Calculated properties

AlHgInSe₄ (C2) / GGA-PBEsol / excess enthalpy over a mechanical mixture of I-4 HgIn₂Se₄ and I-4 HgAl₂Se₄: 0.759 meV/atom